Calculated properties

r2SCAN+rVV10 predicts that the reaction MoCl5 → MoCl4* + Cl* at a full inhibitor layer of phenylphosphonic acid (bound by PhPO3H2 → PC6H6O3* + ½ H2; 2.0 per nm²), less one molecule per cell, on bare W(110) slab (lateral cell area: 1.48 nm²) (remark: not checked against measurements; other bonds change too) has an adsorbed-product state energy with respect to the isolated reactants of -6.99 eV.
rev-vdW-DF2//r2SCAN+rVV10 gives the reaction InCp → C5H4In* + H* (by C-H scission; InCp = (cyclopentadienyl)indium) at a full inhibitor layer of (dimethylamino)trimethylsilane (bound by SiMe3(NMe2) → SiC5H14N* + ½ H2; 2.0 per nm²) on bare Mo(110) (1.54 nm² cell) (remark: not checked against measurements; the inhibitors move aside, over an unknown barrier) an adsorbed-product state energy with respect to the isolated reactants of -1.61 eV.
r2SCAN+rVV10 gives the reaction SiMe2Cl2 → C2H5Cl2Si* + H* (by C-H scission; SiMe2Cl2 = dichlorodimethylsilane) on bare Cu(111) (0.88 nm² cell) (remark: not checked against measurements) an adsorbed-product state energy with respect to the isolated reactants (with annealing of the surface) of -0.23 eV.
rev-vdW-DF2//r2SCAN+rVV10 predicts that the reaction C11H19O2* + H2O → Hthd + OH* at a full inhibitor layer of 2,2,6,6-tetramethyl-3,5-heptanedione (enol) (bound by Hthd + OH* → C11H19O2* + H2O; 1.7 per nm²) on a-HfO2 with a surface OH coverage of 6.7 per nm² (lateral cell area: 1.19 nm²) (remark: r2SCAN+rVV10 missed its lab check on layers' densities and losses; one patch of a glass that a learned potential made) has an adsorbed-product state energy with respect to the isolated reactants of 0.75 eV, a reaction energy including product desorption, relative to the separated reactants of 0.99 eV and a desorption energy of the gaseous by-product of 0.24 eV.
r2SCAN+rVV10 predicts that the reaction N-H* + HfCp(NMe2)3 → N-Hf(NMe2)3* + CpH (HfCp(NMe2)3 = (cyclopentadienyl)tris(dimethylamido)hafnium) on NH-functionalized TiN(111) with all sites of the next N plane taken by NH (lateral cell area: 0.93 nm²) (remark: not checked against measurements) has an adsorbed-product state energy with respect to the isolated reactants of -0.55 eV, a reaction energy including product desorption, relative to the separated reactants of -0.03 eV and a desorption energy of the gaseous by-product of 0.52 eV.
ωB97M-V//r2SCAN+rVV10 gives the reaction O-H* + Ru(EtCp)2 → O-Ru(EtCp)* + EtCpH (Ru(EtCp)2 = bis(ethylcyclopentadienyl)ruthenium) at a full inhibitor layer of (dimethylamino)dimethyl(3,3,3-trifluoropropyl)silane (bound by SiMe2(C2H4CF3)(NMe2) + H* → SiC5H10F3* + C2H7N; 2.1 per nm²), less one molecule per cell, on amorphous SiO2 with 4.1 OH per nm² (1.45 nm² cell) (remark: not checked against measurements; one patch of a glass that a learned potential made; the slab has a lower form) an adsorbed-product state energy with respect to the isolated reactants of 0.40 eV and a reaction energy including product desorption, relative to the separated reactants of 1.77 eV.
optB88-vdW//r2SCAN+rVV10 predicts that the reaction Ru(EtCp)2 → Ru(EtCp)* + EtCp* (Ru(EtCp)2 = bis(ethylcyclopentadienyl)ruthenium) on bare Ru(10-10) (0.92 nm² cell) (remark: not checked against measurements; its electronic state is in doubt; r2SCAN+rVV10's magnetism here may be an artefact) has an adsorbed-product state energy with respect to the isolated reactants (with annealing of the surface) of -3.55 eV.
r2SCAN+rVV10 gives the reaction Ru(tmm)(CO)3 → Ru(tmm)(CO)2* + CO (Ru(tmm)(CO)3 = tricarbonyl(trimethylenemethane)ruthenium) at a full inhibitor layer of 3-hexyne (bound by hexyne + H* → C6H11*; 2.7 per nm²) on amorphous WO3 with 4.1 OH/nm² (model of the native oxide on W) (lateral cell area: 1.46 nm²) (remark: not checked against measurements; one patch of a glass that a learned potential made) an adsorbed-product state energy with respect to the isolated reactants of 1.27 eV and a reaction energy including product desorption, relative to the separated reactants of 1.38 eV.
optB88-vdW//r2SCAN+rVV10 predicts that the reaction HfCp(NMe2)3 → C11H22HfN3* + H* (by C-H scission; HfCp(NMe2)3 = (cyclopentadienyl)tris(dimethylamido)hafnium) on bare TiC(100) surface (lateral cell area: 1.21 nm²) (remark: not checked against measurements) has an adsorbed-product state energy with respect to the isolated reactants of -1.19 eV.
ωB97M-V//r2SCAN+rVV10 gives the reaction N-H* + Ir(MeCp)(chd) → N-Ir(chd)* + MeCpH (Ir(MeCp)(chd) = (1,3-cyclohexadiene)(methylcyclopentadienyl)iridium) on amorphous Si3N4 with 4.3 NH2 and 4.3 NH per nm² (1.16 nm² cell) (remark: not checked against measurements; includes a surface proton's move; its edge-sharing tetrahedra may be unusually reactive; one patch of a glass that a learned potential made; the slab has a lower form) an adsorbed-product state energy with respect to the isolated reactants of 0.34 eV, a reaction energy including product desorption, relative to the separated reactants of 0.99 eV and a desorption energy of the gaseous by-product of 0.65 eV.
ωB97M-V//r2SCAN+rVV10 predicts that the reaction O-H* + Ru(dmbd)(CO)3 → O-Ru(CO)3(dmbd·H)* (Ru(dmbd)(CO)3 = tricarbonyl(2,3-dimethylbutadiene)ruthenium) on Si(100)-(2×1):OH,H (one pair per dimer, OH confined to one side of the dimer row) (lateral cell area: 1.18 nm²) (remark: not checked against measurements) has an adsorbed-product state energy with respect to the isolated reactants of -0.52 eV.
HSE06-D3(BJ)//r2SCAN+rVV10 gives the reaction aniline → NHPh* + H* (by N-H scission) on Ge(100) (2×1) reconstructed surface with every dimer atom capped by one H (lateral cell area: 1.28 nm²) (remark: not checked against measurements) an adsorbed-product state energy with respect to the isolated reactants (with annealing of the surface) of -0.05 eV.
r2SCAN+rVV10 gives the reaction PH2(tBu) → PH2* + tBu* (opening one of the surface's Si-Ge bonds; PH2(tBu) = (tert-butyl)phosphine) on Si0.5Ge0.5(100)-(2×1):H (1 H per dimer atom) (lateral cell area: 1.22 nm²) (remark: not checked against measurements; one random arrangement of the alloy) an adsorbed-product state energy with respect to the isolated reactants (with annealing of the surface) of -0.18 eV.
rev-vdW-DF2//r2SCAN+rVV10 gives the reaction [C6H6N]* + GaCl3 → Cl* + [C6H6N]GaCl2 at a full inhibitor layer of aniline (bound by aniline + OH* → C6H6N* + H2O; 4.5 per nm²) on a-Al2O3 with a surface OH coverage of 7.2 per nm² (lateral cell area: 1.11 nm²) (remark: not checked against measurements; one patch of a glass that a learned potential made; the slab has a lower form) a reaction energy including product desorption, relative to the separated reactants of 0.15 eV.
r2SCAN+rVV10 gives the reaction Mo(CO)6 → Mo(CO)5* + CO on θ-TaN(0001) surface with NH at full coverage in place of the next N layer (lateral cell area: 0.89 nm²) (remark: not checked against measurements; a product has no bond to the surface, and might desorb; a structure isn't fully relaxed) an adsorbed-product state energy with respect to the isolated reactants of 0.47 eV, a reaction energy including product desorption, relative to the separated reactants of 0.69 eV and a desorption energy of the gaseous by-product of 0.22 eV.
HSE06-D3(BJ)//r2SCAN+rVV10 gives the reaction [C6H6N]* + Hf(NMe2)4 → NMe2* + [C6H6N]Hf(NMe2)3 (Hf(NMe2)4 = tetrakis(dimethylamido)hafnium) at a full inhibitor layer of aniline (bound by aniline + OH* → C6H6N* + H2O; 4.9 per nm²), less one molecule per cell, on hydroxylated wz-ZnO(0001) slab with a bridging OH surface density of 5.6 nm⁻² (lateral cell area: 1.44 nm²) (remark: not checked against measurements; a surface atom is drawn up, over an unknown barrier; in the adsorbed product the ligand only bridges to the surface; other bonds change too; the polar slab has an unscreened field) an adsorbed-product state energy with respect to the isolated reactants of 1.51 eV.